Task: estimate the r²SCAN on HSE06 geometries result for Ti on Mg's site next to a vacancy of O in MgO (Fm-3m) (charge 0, spin 1, about C4v symmetry, nucleus: Mg with 6 O at 2.09 to 2.11 Å, 3.07 Å from the atom with the most spin, mean of 4 alike) (remark: the isotropic part lacks core polarization).
Answer: isotropic ²⁵Mg hyperfine coupling a -0.42 MHz and axial ²⁵Mg hyperfine coupling b (A∥ = a + 2b) -0.13 MHz